Calculated properties

VGaC₂ [P6₃mc] by GW (G0W0 from PBE) → computed VBM–CBM gap 0.82 eV
Hf₂SrBaO₆ [P4/mmm], P4/mmm chemical order, 67% hetero-pairs by GGA-PBE → E − E(P4/mmm order, 33% unlike pairs) 1.639 meV/atom
Sn₃Pb₄S₅Se₂ [R3m], ε_biax = -1% in the (0001) plane by GGA-PBE → average volume per atom 26.7 Å³/atom
B₆N₅P [Cm] by PBE+D3 → N(E) within ~0.4 eV of E_F 0.102 states/eV per atom